First-principles data

- La<sub>4</sub>YSe<sub>5</sub> (I4/m, #87): SevenNet-l3i5 (machine-learned potential) (remark: without LO-TO splitting) highest Γ-point phonon frequency 178 cm⁻¹
- Hg2Zn2S3Te (Pm), Sb substituting for S (site 3 of 6), 1 in 12: HSE06 calculated largest energy gap near the Fermi level 0.222 eV, calculated HOMO-LUMO energy gap ΔE<sub>HL</sub> 0.000 eV
- Li<sub>5</sub>CuO<sub>4</sub> (P-1, #2): HISS calculated bandgap energy 3.35 eV
- RhPd3As8 (R-3), (0001) surface, 10.4 Å film: r2SCAN average nearest-neighbour interatomic distance 2.463 Å
- Ga<sub>2</sub>STe<sub>2</sub> (Imm2, #44), (100)-oriented surface, 6.2 Å thick film: r2SCAN valence band maximum below the vacuum level 5.66 eV
- antiperovskite Ba<sub>3</sub>SnO, Br<sub>O</sub>, site fraction 1/8: AM05 (remark: doubtful) total spin magnetic moment of the cell 0.463 Bohr magnetons, largest on-site spin moment 0.006 Bohr magnetons
- ScRhAu<sub>2</sub> (P4/mmm, #123), Nb<sub>Sc</sub>, site fraction 1/8: HSE06 density of states within about 0.4 eV of the Fermi energy 0.275 states/eV per atom
- AgCu<sub>7</sub> (P4/mmm, #123), (110)-oriented surface, 3.7 Å thick film: HSE06 density of states within about 0.2 eV of the Fermi energy 0.229 states/eV per atom
- magnesium cobalt tungsten oxide (Mg₂CoWO₆) (#146), Ag at the Mg position (site 1 of 2), 1 of 8 replaced: PBEsol (remark: doubtful) calculated largest energy gap near the Fermi level 0.507 eV
- IrCoGa<sub>2</sub> (P4/mmm, #123), (110)-oriented surface, 6.3 Å thick film: PBEsol calculated bandgap energy 0.00 eV
- ordered WGe<sub>0.25</sub>Si<sub>1.75</sub> (P4mm, #99), As<sub>Si</sub> (site 4 of 5), site fraction 1/28: HSE06 density of states within about 0.4 eV of the Fermi energy 0.095 states/eV per atom
- Pd<sub>5</sub>Te (Cmmm, #65), V<sub>Pd</sub><sup>0</sup> (site 1 of 3), palladium-rich, 36 atoms/cell: HSE06 (remark: doubtful: it includes the strain energy of another functional's geometry) formation energy 0.24 eV
- Ta3NbMn2Ru6 (I4mm): MS-PBEl (remark: doubtful: it includes the strain energy of another functional's geometry) E<sub>form</sub> -0.34 eV atom⁻¹
- Mg<sub>2</sub>Au<sub>3</sub>Ag<sub>3</sub> (Immm, #71), (100)-oriented surface, 9.6 Å thick film: PBEsol (remark: doubtful) density of states within about 0.2 eV of the Fermi energy 0.309 states/eV per atom
- CsAuC<sub>2</sub> (C2/m, #12): revPBE0 calculated bandgap energy 3.57 eV
- Mg<sub>2</sub>Ir<sub>2</sub>LiZn<sub>3</sub> (C222, #21): r2SCAN density of states within about 0.4 eV of the Fermi energy 0.332 states/eV per atom